Computed values

Within r²SCAN+rVV10, monoclinic CuAl(001)/tetragonal Ni2B(101) is found to have a separation work of 3.85 J m⁻², a shortest nearest-neighbour distance across the interface of 2.20 Å and a V_CPD of -0.97 eV.
Within r²SCAN+rVV10, a film of TiN(001) on C-terminated WC(0001) (tungsten carbide structure) is found to have an ideal work of separation (W_sep) of 4.24 J m⁻², a work of adhesion (lesser of the work of separation and twice the metal surface energy) of 3.56 J m⁻², a Young contact angle θY of 0 ° and an interfacial distance of 1.91 Å.
rhombohedral SrSn2As2(0001)/rhombohedral ZrCl2(0001) was studied in r²SCAN+rVV10 (remark: this method failed a lab check: work of separation), where its separation work equals 0.21 J m⁻².
Within r²SCAN+rVV10, TiSi2(010) (Cmcm)/tetragonal Mn2Au(001) is found to have a separation work of 2.96 J m⁻², a shortest nearest-neighbour distance across the interface of 2.40 Å and a V_CPD of 0.30 eV.